Calculated properties

Within DFT (PBE), Sn2Se3S (space group R-3m) is found to have a bulk modulus K of 32 GPa.

Neutral interstitial magnesium in ordered Cd$_{0.75}$Mg$_{0.25}$Se (space group R-3m) (cell size N$_{atoms}$ = 32) was studied in TPSS, where its density of states N(E) averaged over approximately E$_F$ ± 0.4 eV equals 0.090 states/eV per atom.

Te substituting for Sb (next to 4 Al) in GaAl4Sb5 (space group Imm2) (20% Te) was studied in DFT (r2SCAN), where its cell length a equals 4.507 Å, its unit-cell parameter b equals 21.72 Å, its unit-cell parameter c equals 6.092 Å, its average bond length at the dopant site (4 nearest neighbors) equals 2.739 Å and its volume change per atom equals 1.325 %.

a (100)-oriented HPbOBr surface (space group Pnma) (film 3.6 angstroms in thickness) was studied in LAK, where its calculated lowest direct band-gap energy E$_{dir}$ equals 3.321 eV.